Simulation summary

The band of the Hf-Cl stretch of Cl bonded to Hf (one mode per cell) at the reacting site after the step O-H* + O-HfCl3* → (O)2HfCl2* + HCl (earlier: HfCl4 binds at O-H and loses Cl as HCl) on hydroxylated α-Al2O3(0001), with 15.3 bridging OH per nm² (1.4 nm² cell) was studied in r2SCAN+rVV10 (remark: the product may have lower forms; less sure, as it couples to atoms that were held), where its contrib. of named motion to band equals 69 %.

Within r2SCAN+rVV10, the band of the bend of OH bonded to Si (mixed with the Si-O stretch of OH bonded to Si; the higher in wavenumber of 2 such; one mode per cell) at the reacting site after the step O-HfCl3* + HCOOH → O-HfCl2(O2CH)* + HCl (earlier: HfCl4 binds at O-H and loses Cl as HCl) on α-cristobalite SiO2(101) with 4.9 single silanols per nm² (1.6 nm² cell) (remark: the product may have lower forms) is found to have a contrib. of named motion to band of 66 %.

The band of the skeletal bend at N bonded to two C and two Ru (mixed with the symmetric Ru-N stretch of N bonded to two C and two Ru; the higher in wavenumber of 2 such; one mode per cell) at the reacting site after the step Hf(NMe2)4 → Hf(NMe2)3* + NMe2* on Ru(0001) surface with a (2×2) overlayer of O in hcp hollows at 0.25 ML coverage (cell area 1.0 nm²) was studied in r2SCAN+rVV10 (remark: the product may have lower forms), where its contrib. of named motion to band equals 49 %.

Within r2SCAN+rVV10, the band of the antisymmetric Hf-O stretch of O bonded to two Hf (mixed with the antisymmetric Hf-O stretch of O bonded to three Hf; one mode per cell) at the reacting site after the step O-H* + O-HfCl3* → (O)2HfCl2* + HCl (earlier: HfCl4 binds at O-H and loses Cl as HCl) on hydroxylated monoclinic HfO$_{2}$($\bar{1}$11) slab carrying 2.3 bridging and 2.3 terminal OH groups per square nanometer (cell area 1.3 nm²) (remark: the product may have lower forms) is found to have a contrib. of named motion to band of 68 %.

Within r2SCAN+rVV10, the band of the skeletal bend at C bonded to three C and N (mixed with the rock of CH3 bonded to C; the 2nd highest in wavenumber of 3 such; one mode per cell) at the reacting site before the step O-H* + O-SiH2(NHtBu)* → (O)2SiH2* + tBuNH2 (earlier: SiH2(NHtBu)2 binds at O-H and loses NHtBu as tBuNH2) on amorphous InGaZnO$_{4}$ surface carrying 6.9 × 10¹⁴ OH/cm² (cell area 1.2 nm²) (remark: one small patch, and a learned potential made the glass) is found to have a contrib. of named motion to band of 46 %.

The band of the bend of SiH bonded to two Cl and N (mixed with the symmetric Si-N stretch of NH bonded to two Si; skeletal bend at SiH bonded to two Cl and N; the lower in wavenumber of 2 such; one mode per cell) at the reacting site after the step N-H* + SiHCl3 → N-SiHCl2* + HCl on β-Si$_{3}$N$_{4}$(0001) (NH$_{2}$: 6.0 nm⁻², NH: 6.0 nm⁻²) (cell area 1.5 nm²) was studied in r2SCAN+rVV10 (remark: the product may have lower forms), where its contrib. of named motion to band equals 48 %.

The band of the skeletal bend at N bonded to two C and Ge (mixed with the Ge-N stretch of N bonded to two C and Ge; motion of the slab's own bonds; one mode per cell) at the reacting site after the step SiMe3(NMe2) → SiMe3* + NMe2* on bare Ge(100), with buckled dimers (p(2×2)) (1.3 nm² cell) was studied in r2SCAN+rVV10 (remark: the product may have lower forms), where its contrib. of named motion to band equals 35 %.

Within r2SCAN+rVV10, the band of the bend of CH bonded to two C and Mo (mixed with the C-C stretch of CH bonded to two C and Mo; the higher in wavenumber of 2 such; one mode per cell) at the reacting site before the step C5H5* + H* → CpH (earlier: CpH dissociates at a bond to H) on bare Mo(110) (1.1 nm² cell) is found to have a contrib. of named motion to band of 49 %.